- Hf4NbS10 [C2/m]: rVV10 bulk modulus B0 41 GPa
- monoclinic Sc6GeSe2S3 [C2/m]: DFT (PBEsol) bulk modulus B0 97 GPa
- monoclinic Hf2Ti2Ni4SiGe3 [Cm]: SevenNet-l3i5 (machine-learned potential) bulk modulus B0 150 GPa
- orthorhombic Ta4Ru3RhGa2Al2 [Imm2]: DFT (PBEsol) (remark: doubtful: it relaxed to a cell whose proportions differ from the given one's by over 8%) bulk modulus B0 220 GPa
- rhombohedral Sc6BiO12 [R-3]: MACE-MPA-0 (machine-learned potential) bulk modulus B0 142 GPa
- tetragonal Sc3HfCu2 [P4mm]: DFT (PBEsol) bulk modulus B0 85 GPa
- BaTlSb [P63mc]: DFT (PBEsol) bulk modulus B0 31 GPa
- rhombohedral Hg2Zn3Te5 [R3m]: Stillinger-Weber (force field) bulk modulus B0 49 GPa
- trigonal Ir2InO6 [P-31m]: SevenNet-l3i5 (machine-learned potential) (remark: doubtful: the cell is unstable against strain in DFT) bulk modulus B0 131 GPa
- orthorhombic Zr4Rh4In3Ga [Imm2]: PET-MAD-S 1.6 (machine-learned potential) bulk modulus B0 122 GPa
- monoclinic CdSc2In [C2/m]: DFT (PBEsol) bulk modulus B0 76 GPa
- tetragonal NbIr4Al5 [P4/mmm]: PET-OMat-S (machine-learned potential) bulk modulus B0 202 GPa
- tetragonal CoPt4Ni [P4/mmm]: DFT (PBEsol) bulk modulus B0 264 GPa
- tetragonal TiTa2NbC4 [P4mm]: DFT (PBEsol) bulk modulus B0 319 GPa
- orthorhombic Ca4ZnCdN4 [Cmmm]: PET-OMAD-S (machine-learned potential) bulk modulus B0 82 GPa
- orthorhombic BaNi2Zn3 [Cmcm]: SevenNet-l3i5 (machine-learned potential) bulk modulus B0 73 GPa
- rhombohedral Y8GaSe4S3 [R-3m]: HSE06 hybrid DFT bulk modulus B0 81 GPa
- rhombohedral AuCuF6 [R-3]: PET-MAD-S 1.6+D3(BJ) (machine-learned potential) bulk modulus B0 26 GPa
- hexagonal Na3Ba3AsSb2 [P-62m]: DFT (PBEsol) bulk modulus B0 30 GPa
- rhombohedral SrCaNF [R3m]: PET-MAD-S 1.6 (machine-learned potential) bulk modulus B0 63 GPa
- KRhSe2 [R-3m]: PET-MAD-S 1.6 (machine-learned potential) bulk modulus B0 58 GPa
- In2Al4Te5Se [Cm]: PET-OMAD-S+D3(BJ) (machine-learned potential) bulk modulus B0 30 GPa
- trigonal CsK2At3 [P-3m1]: DFT (PBEsol) bulk modulus B0 10 GPa
- tetragonal Co3ZnGa2 [P4/mmm]: r2SCAN meta-GGA bulk modulus B0 196 GPa